First-principles data

formula & method & remark & work per unit area to separate the interface into two free surfaces [J/m^2] \\
\hline
1T'-MoTe2(001)/hexagonal CdS(10-10) interface & r2SCAN+rVV10 & this method failed a lab check: work of separation & 0.28 \\
P6/mmm NbAu2(10-11) on P42/mnm ZnSb2O6(100) & r2SCAN+rVV10 & this method failed a lab check: work of separation & 2.75 \\